amorphous InGaZnO4 cooled from the melt at 3 K/ps, O atom (neighbours Zn at 1.94 Å (which has 4 O), Zn at 1.97 Å (4 O), Zn at 2.04 Å (4 O), In at 2.08 Å (5 O); 2.96 Å from the defect) at an O vacancy holding one H (charge +1; as H on metal; the missing O was bonded to 3 In; nearest metals In at 2.1 Å, In at 2.1 Å, In at 2.2 Å, Zn at 2.9 Å and Ga at 3.4 Å); r²SCAN ΔSCF (remark: not checked against measurements; a learned potential made the glass; without the cell's charged background, about 0.2 eV higher per unit of positive charge); O 1s core-level binding energy shift relative to the O average in the defect-free film -0.05 eV